At the r²SCAN+D3(BJ) level, C4H10N4O2 (No. 14) ([010]–[001] shear strain: +1.8%) shows an E_strained − E_unstrained of 0.053 meV/atom and a stress in shear of 0.181 GPa.
At the DFT-HSE06 level, Ba3Be3As2PH3 (R3) (+2.4% biaxial strain in the (10-10) plane) (remark: doubtful: two programs disagree under PBEsol) shows an E_strained − E_unstrained of 7.702 meV/atom.
At the r²SCAN+D3(BJ) level, C6Br4O6Ru2 (No. 12) ([100]–[010] shear strain: +2.4%) shows an E_strained − E_unstrained of 0.172 meV/atom and a stress in shear of 0.120 GPa.
According to SevenNet-0 (machine-learned potential), W6CoPtNi4 (No. 38) ((100) plane strained biaxially by -1.5%) has an E_strained − E_unstrained of 7.608 meV/atom and an average in-plane normal stress (+ tensile, − compressive) of -5.803 GPa.